Computed values

Formula & Symmetry & Case & Method & Remark & W$_{sep}$(with Al) − W$_{sep}$(pure) per Al atom for rigid cleavage [eV] & Maximum traction under rigid separation [GPa] & Relative change in peak traction with respect to the pure crystal [%] \\
\hline
MoSi$_2$ & I4/mmm & (001) cleavage with Al replacing Si atoms at the fracture plane, C11b structure, 2.44 Al per nm² or 1 per 4 primitive cells of the plane, charge-neutral cell, cleaved between atomic planes 1.33 Å apart, Si-terminated on both sides & r2SCAN & not checked against measurements & -0.09 & 33.7 & -4.6 \\